formula & system & method & remark & result \\
\hline
interstitial H near the interface of amorphous Hf0.5Zr0.5O2 on amorphous SiO2 & 1.3 Å into the amorphous SiO2 from interface 1, bonded to 1 O at charge +1, bonded to 1 Si at charge -1, Fermi level at the VBM of amorphous Hf0.5Zr0.5O2, against H2 molecules & hybrid DFT (HSE06) & one site in one model; its depth differs with its charge; not checked against measurements & ΔE$_f$, charge state -1 4.20 eV \\
CH$_3$C(O)CHC(CH$_2$)O on Ru(10$\bar{1}$1) & - & rev-vdW-DF2 & this method missed its lab check & formation energy w.r.t. CH$_4$(g) + H$_2$O(g) + H$_2$(g) 3.07 eV \\
O interstitial defect in a low-density amorphous InGaZnO$_4$ network (5.24 g cm⁻³) & at a site where it rests at charge 0 as a peroxide ion, with O bonded to Ga at 1.94 Å, Ga at 1.97 Å, and O bonded to Zn at 1.97 Å, In at 2.34 Å, Fermi level at the conduction band minimum, against ½O2 & HISS & a learned potential made the glass; not checked against measurements, and a related check on crystals missed; one site in one model & ΔE$_f$ (charge 0) 0.92 eV \\
N_O in amorphous In-Zn oxide (In:Zn = 1:5) & E$_F$ at CBM, vs. ½N$_2$ and ½O$_2$, original O-site coordination: 1 Zn (1.94 Å) + 2 In (2.09, 2.25 Å) & HISS & a learned potential made the glass; not checked against measurements, and a related check on crystals missed; one site in one model; may include the glass's own relaxation & ΔE$_f$ (charge +1) 5.00 eV; ΔE$_f$ (charge -1) 3.72 eV \\
amorphous indium gallium zinc oxide (In:Ga:Zn = 1:3:2 in atomic ratio) with interstitial oxygen & at a site where it rests at charge 0 as a peroxide ion, with O bonded to Ga at 1.87 Å, Zn at 2.07 Å, and O bonded to In at 2.19 Å, In at 2.25 Å, Fermi level at the conduction band minimum, against ½O2 & HISS & a learned potential made the glass; not checked against measurements, and a related check on crystals missed; a single hole may be bound too weakly; one site in one model & ΔE$_f$ (charge -1) 0.08 eV \\
interstitial O in non-crystalline Ga$_2$O$_3$ & peroxide dumbbell when relaxed at charge 0, O–Ga bonds of 1.92/2.08 Å at one end and 1.89/2.10 Å at the other, ε$_F$ at CBM, vs. ½O$_2$ & DFT (r2SCAN) & a learned potential made the glass; not checked against measurements, and a related check on crystals missed; one site in one model; includes a lasting rearrangement of the glass & ΔE$_f$ (charge -2) -1.75 eV \\
CH$_3$CH$_2$CH$_2$CH$_2$ on Ir(111) & - & optB88-vdW//rev-vdW-DF2 & the same calculation in rev-vdW-DF2 missed its lab check & formation energy w.r.t. CH$_4$(g) + H$_2$(g) 1.76 eV \\
As-on-In defect near the interface of Al$_2$O$_3$ on an In-terminated InAs(001) substrate & 6.8 Å into the InAs from interface 1, the upper cation-terminated (001) face of InAs against Al2O3, at a site bonded to 4 As, Fermi level at the VBM of InAs, against grey As and tetragonal In & HISS & one site in one model; a hybrid's energy for a metal is a doubtful reference; not checked against measurements & ΔE$_f$, charge state +2 1.13 eV; ΔE$_f$, charge state +1 1.68 eV; ΔE$_f$, charge state 0 2.37 eV \\
interstitial molecular O$_2$ in amorphous In$_2$O$_3$ & adjacent to a void, where the 0 charge state is a spin-triplet O$_2$ molecule with one O coordinated to In at 2.50 Å and the other to no cation, E$_F$ at the conduction band edge, with respect to gaseous O$_2$ & DFT (r2SCAN) & a learned potential made the glass; not checked against measurements, and a related check on crystals missed; without dispersion; one site in one model & ΔE$_f$ (charge 0) 1.16 eV; ΔE$_f$ (charge -1) 0.12 eV \\
SiHN(C(CH3)(NCH(CH3)2))(CH(CH3)2) adsorbed on Ni-terminated δ-Ni2Si(100) (axes b < a < c) & - & rev-vdW-DF2 & this method missed its lab check & formation energy with CH$_4$(g), NH$_3$(g), SiH$_4$(g) and H$_2$(g) as reference species 3.93 eV \\
cyclo-CCHCH(O)CHCHCH adsorbed on W(110) & - & RPBE//rev-vdW-DF2 & the same calculation in rev-vdW-DF2 missed its lab check & formation energy w.r.t. H$_2$O(g) + CH$_4$(g) + H$_2$(g) 6.64 eV \\
cyclo-CH$_2$CHCHCHCHCH adsorbed on Rh(211) & - & RPBE//rev-vdW-DF2 & the same calculation in rev-vdW-DF2 missed its lab check & formation energy w.r.t. CH$_4$(g) + H$_2$(g) 6.08 eV \\
amorphous indium gallium zinc oxide (In:Ga:Zn = 1:1:4 in atomic ratio) with interstitial fluorine & site where it relaxes to a fluoride ion in the -1 charge state, d(F–Ga) = 2.00 Å, d(F–Zn) = 2.14, 2.50 Å, E$_F$ = E$_C$, μ_F = ½E(F$_2$) & DD-PBE0 & a learned potential made the glass; not checked against measurements; one site in one model & ΔE$_f$ (charge -1) -3.51 eV \\
Ir(cyclo[CCH2CH2CHCHCH2CH2CH])(EtCp) adsorbed on Si-terminated IrSi(011) (axes b < a < c) & - & optB88-vdW//rev-vdW-DF2 & the same calculation in rev-vdW-DF2 missed its lab check & reaction energy of formation from solid iridium, gaseous CH$_4$ and gaseous H$_2$ 13.67 eV \\
O vacancy near an interface of the HfO$_2$/SiO$_2$/Si(110) stack & 2.9 Å into the amorphous HfO2 from interface 2, the first interface of SiO2 with HfO2, at a site bonded to 4 Hf, Fermi level at the VBM of Si, against O2 molecules & HISS & one site in one model; the defect moves or rebonds away from this site; a lower structure may be missing; not checked against measurements & ΔE$_f$, charge state +2 2.15 eV \\
MoF/MoSi$_2$(10$\bar{1}$1) (hexagonal phase, Si termination) & - & RPBE//rev-vdW-DF2 & the same calculation in rev-vdW-DF2 missed its lab check & reaction energy of formation from solid molybdenum, gaseous HF and gaseous H$_2$ -0.80 eV \\
O interstitial in amorphous In-Zn-O (In:Zn = 2:1) & at a site where it rests at charge 0 as a peroxide ion, with O bonded to In at 2.22 Å, In at 2.25 Å, and O bonded to In at 2.22 Å, In at 2.31 Å, Zn at 2.40 Å, Fermi level at the conduction band minimum, against ½O2 & HSE06 (relaxed in HSE06) & a learned potential made the glass; not checked against measurements, and a related check on crystals missed; one site in one model & ΔE$_f$ (charge 0) 0.73 eV; ΔE$_f$ (charge -1) 0.47 eV; ΔE$_f$ (charge -2) -0.50 eV \\
CH$_2$CHC on the Si-terminated PtSi(011) surface (axes b < a < c) & - & r2SCAN+rVV10//rev-vdW-DF2 & the same calculation in rev-vdW-DF2 missed its lab check & formation energy w.r.t. CH$_4$(g) + H$_2$(g) 3.91 eV \\
CH$_2$OH on Hf/N-terminated HfN(100) & - & RPBE//rev-vdW-DF2 & the same calculation in rev-vdW-DF2 missed its lab check; the program warned about an electronic state & formation energy w.r.t. CH$_4$(g) + H$_2$O(g) + H$_2$(g) 1.11 eV \\
Ni(Me-amd) adsorbed on Al/Ni-terminated NiAl(110) precovered with 4.9 CN per nm² & 1.64 nm² cell, Me-amd: N,N'-dimethylacetamidinate & r2SCAN+rVV10//rev-vdW-DF2 & the same calculation in rev-vdW-DF2 missed its lab check on clean surfaces & formation energy taking Ni(s), CH$_4$(g), NH$_3$(g) and H$_2$(g) as the reference states 3.75 eV \\
F interstitial in amorphous In-Ga-O (In:Ga = 3:1) & site occupied as fluoride at defect charge -1, F bound 1.95 Å from Ga and 2.33 Å from In, electron chemical potential at the CBM, ½F$_2$ reference state & HSE06 (relaxed in HSE06) & a learned potential made the glass; not checked against measurements; one site in one model & ΔE$_f$ (charge -1) -2.51 eV \\
fluorine substituting for oxygen in amorphous indium gallium zinc oxide (In:Ga:Zn = 2:1:3) & at an O site with original bond lengths of 1.85 and 2.10 Å (Zn–O) and 2.15 Å (In–O), E$_F$ at the CBM, relative to ½F$_2$ and ½O$_2$ & DD-PBE0 & a learned potential made the glass; not checked against measurements; one site in one model; includes a lasting rearrangement of the glass & ΔE$_f$ (charge -1) 0.15 eV \\
atomic boron adsorbed on Si-terminated CoSi$_2$(111) & - & optB88-vdW//rev-vdW-DF2 & the same calculation in rev-vdW-DF2 missed its lab check & formation energy w.r.t. BH$_3$(g) + H$_2$(g) 0.04 eV \\
Mo(N(CH3)2) adsorbed on Mo/N-terminated β-Mo2N(001) & - & r2SCAN+rVV10//rev-vdW-DF2 & the same calculation in rev-vdW-DF2 missed its lab check & formation energy taking Mo(s), CH$_4$(g), NH$_3$(g) and H$_2$(g) as the reference states 2.54 eV \\
single hydrogen atom at an oxygen vacancy site in amorphous In-Ga-Zn oxide, cation ratio In:Ga:Zn = 1:3:6 & site-averaged, E$_F$ at the CBM, relative to ½O$_2$ and ½H$_2$ & DFT (r2SCAN) & a learned potential made the glass; not checked against measurements & ΔE$_f$ (charge +1) 3.29 eV \\
Ti(N(CH3)2)2N adsorbed on N/Ti-terminated TiN(100) & - & rev-vdW-DF2 & this method missed its lab check & formation energy taking Ti(s), CH$_4$(g), NH$_3$(g) and H$_2$(g) as the reference states 0.71 eV \\
Al(CH3)3Cl adsorbed on Mo(321) & - & RPBE//rev-vdW-DF2 & the same calculation in rev-vdW-DF2 missed its lab check; some starts fell apart, so it may be short-lived & formation energy taking Al(s), CH$_4$(g), HCl(g) and H$_2$(g) as the reference states 0.27 eV \\
Co(CH$_3$N(CH$_2$)CH$_2$CH$_2$N(CH$_3$)CH$_3$)Cl$_2$ fragment on the cobalt/Si-terminated CoSi(100) surface & - & r2SCAN+rVV10//rev-vdW-DF2 & the same calculation in rev-vdW-DF2 missed its lab check; the slab's lower magnetic state isn't used & formation energy (reference states: Co(s), CH$_4$(g), NH$_3$(g), HCl(g), H$_2$(g)) 2.53 eV \\
Me-amd adsorbed on Cu(111) & Me-amd: N,N'-dimethylacetamidinate & optB88-vdW//rev-vdW-DF2 & the same calculation in rev-vdW-DF2 missed its lab check & formation energy w.r.t. CH$_4$(g) + NH$_3$(g) + H$_2$(g) 3.61 eV \\
interstitial N$_2$ molecule in a-InGaO with In:Ga = 2:1 & averaged over sites adjacent to voids, E$_F$ at the CBM, relative to N$_2$ gas & hybrid DFT (HSE06) & a learned potential made the glass; not checked against measurements; without dispersion & ΔE$_f$ (charge 0) 1.86 eV \\
amorphous indium gallium zinc oxide (In:Ga:Zn = 3:1:1 in atomic ratio) with interstitial fluorine & fluoride site at q = -1, F–In bond lengths 2.24, 2.43 and 2.49 Å, E$_F$ at the CBM, referenced to ½F$_2$ & hybrid DFT (HSE06) & a learned potential made the glass; not checked against measurements; one site in one model & ΔE$_f$ (charge -1) -2.91 eV \\
an interstitial N2 molecule in amorphous In-Ga-Zn oxide (In:Ga:Zn = 3:1:2) & at a site beside a void where it rests at charge 0 as an N2 molecule, with N bonded to no metal, and N bonded to In at 2.47 Å, Fermi level at the conduction band minimum, against N2 gas & HSE06 (relaxed in HSE06) & a learned potential made the glass; not checked against measurements; without dispersion; one site in one model & ΔE$_f$ (charge 0) 2.39 eV \\